Calculations on Cu₂FeSc₂O₆ (space group P2/m, no. 10) with r²SCAN+U yield a magnetic moment per atom of 0.00 Bohr magnetons per atom.
With r²SCAN, we obtain for Co₂Rh₄Be₃Al₂ (space group I4mm, no. 107) a magnetic moment per atom of 0.00 Bohr magnetons per atom.
With r²SCAN+rVV10, we obtain for ZrRuP₂ (space group Pbcm, no. 57) a magnetic moment per atom of 0.00 Bohr magnetons per atom.
With r²SCAN+U, we obtain for cobalt metastannate (space group R3c, no. 161) a magnetic moment per atom of 0.00 Bohr magnetons per atom.
Calculations on Ag₃ZrNbS₅ (space group P3, no. 143) with r²SCAN+rVV10 yield a magnetic moment per atom of 0.00 Bohr magnetons per atom.
With r²SCAN, we obtain for Sc₂ZrO₅ (space group P31m, no. 157) a magnetic moment per atom of 0.00 Bohr magnetons per atom.
With r²SCAN, we obtain for Cs₇LiGe₈ (space group Pa-3, no. 205) a magnetic moment per atom of 0.00 Bohr magnetons per atom.
Calculations on Sr₁₆Cu₈O₂₃ (space group P-1, no. 2) with r²SCAN+U yield a magnetic moment per atom of 0.00 Bohr magnetons per atom.
With r²SCAN, we obtain for Fe₂Al₅Ge₃ (space group Pmma, no. 51) a magnetic moment per atom of 0.00 Bohr magnetons per atom.
Calculations on BiScTe₃ (space group Fddd, no. 70) with r²SCAN+rVV10 yield a magnetic moment per atom of 0.00 Bohr magnetons per atom.
With r²SCAN, we obtain for WNi₃Cu₂ (space group C2/m, no. 12) a magnetic moment per atom of 0.00 Bohr magnetons per atom.
Calculations on Mn₂Pd (space group Pmma, no. 51) with r²SCAN yield a magnetic moment per atom of 0.00 Bohr magnetons per atom.